First-principles data

crystal; case; theory; remark; defect level (-1/-4) above E_V of 4H-SiC [eV]; ε(-1/-4) relative to the conduction band minimum of 4H-SiC, measured downward [eV]; E_t − E_v (-1/-4), a-SiO2 [eV]; separation between the amorphous SiO2 conduction-band edge and the -1/-4 trap level, E_C − E_t [eV]
a Si vacancy near the interface of SiO2 on 4H-SiC(1-100); 1.0 Å into the 4H-SiC from interface 1, at a site bonded to 3 C + 1 O; HSE06; "one site in one model; one charge is only metastable; the defect moves or rebonds away from this site; includes a wider rearrangement of the stack; its rebonding leaves an atom further out short of a bond; this method missed its lab check"; 3.66; -0.53; 5.81; 1.66